Calculated properties

When Sb on Si's site next to Sn on Ge's site in zinc-blende SiGe (F-43m) (an ordered alloy, charge +1, atom: Sn with 3 Si at 2.53 Å and 1 Sb at 2.75 Å, part of the defect) is calculated with PBEsol ΔSCF on r2SCAN geometries (remark: such values missed their lab check, which had only other elements; the reference defect: metastable, as the same atoms form a lower defect; one k-point can split like atoms by about 0.3 eV), the Sn 3d BE shift referenced to the tin-on-germanium defect with charge 0 is 0.48 eV.